First-principles data

Within r²SCAN, for the best-conducting or the mean polarisation, tetragonal Al8 Co1 Y2 (space group P4/mmm) (wavelength: 633, thickness: 10) (remark: above a zero of ε1 at 1.05 eV that is too damped to count) is found to have an energy of the lowest plasmon for the best-conducting or the mean polarisation of 15.51 eV.

Within r²SCAN+D4, for the best-conducting or the mean polarisation, rhombohedral Nb3 Ta4 (space group R-3m) (remark: above a zero of ε1 at 2.09 eV that is too damped to count) is found to have an energy of the lowest plasmon for the best-conducting or the mean polarisation of 13.87 eV.

monoclinic Al18 Co5 Ni3 (space group Cm) was studied in r²SCAN, for the best-conducting or the mean polarisation (remark: above a zero of ε1 at 0.93 eV that is too damped to count), where its energy of the lowest plasmon for the best-conducting or the mean polarisation equals 17.87 eV.

Within r²SCAN+rVV10, for the best-conducting or the mean polarisation, monoclinic In3 Se2 Te2 (space group C2/m) (remark: above a zero of ε1 at 0.98 eV that is too damped to count) is found to have an energy of the lowest plasmon for the best-conducting or the mean polarisation of 14.99 eV.

Within PBEsol, for the best-conducting or the mean polarisation, CrB-type ScSi (space group Cmcm) (wavelength: 250, thickness: 10) (remark: above a zero of ε1 at 1.42 eV that is too damped to count) is found to have an energy of the lowest plasmon for the best-conducting or the mean polarisation of 15.90 eV.

Within r²SCAN, for the best-conducting or the mean polarisation, orthorhombic Ge1 Pd2 Sm1 (space group Pnma) (remark: above a zero of ε1 at 0.41 eV that is too damped to count) is found to have an energy of the lowest plasmon for the best-conducting or the mean polarisation of 13.12 eV.

Within r²SCAN, for the best-conducting or the mean polarisation, hexagonal Ba1 Ga1 Zn1 (space group P-6m2) is found to have an energy of the lowest plasmon for the best-conducting or the mean polarisation of 9.62 eV.

orthorhombic Ga3 Pd1 Sr1 (space group Cmcm) was studied in r²SCAN, for the best-conducting or the mean polarisation, where its energy of the lowest plasmon for the best-conducting or the mean polarisation equals 12.49 eV.

orthorhombic C1 Si1 Zr3 (space group Cmcm) was studied in r²SCAN, for the best-conducting or the mean polarisation (remark: above a zero of ε1 at 1.30 eV that is too damped to count), where its energy of the lowest plasmon for the best-conducting or the mean polarisation equals 17.84 eV.

Within r²SCAN, for the best-conducting or the mean polarisation, hexagonal Al3 C3 Ti1 (space group P63/mmc) (wavelength: 633, thickness: 10) is found to have an energy of the lowest plasmon for the best-conducting or the mean polarisation of 1.32 eV and a photon energy at which transitions between bands give an ε2 of 1 for the best-conducting or the mean polarisation of 0.80 eV.

Within r²SCAN, for the best-conducting or the mean polarisation, tetragonal Bi1 O2 Y2 (space group I4/mmm) is found to have an energy of the lowest plasmon for the best-conducting or the mean polarisation of 2.31 eV.

orthorhombic N1 Zn1 Zr2 (space group Cmcm) was studied in r²SCAN, for the best-conducting or the mean polarisation (remark: above a zero of ε1 at 1.52 eV that is too damped to count), where its energy of the lowest plasmon for the best-conducting or the mean polarisation equals 15.36 eV.